Simulation summary

DD-r2SCAN run on sphalerite zinc telluride, point defect Co(Zn), in its lowest form at each charge (remark: not checked against measurements) finished: isotropic principal value of the elastic dipole (positive if it expands the crystal) (charge 0) = -0.5 eV
DFT (r2SCAN) run on cubic zinc monoselenide, point defect N(Se), in its lowest form at each charge (remark: not checked against measurements) finished: isotropic principal value of the elastic dipole (positive if it expands the crystal) (charge -1, Fermi level at the valence band top) = -12.0 eV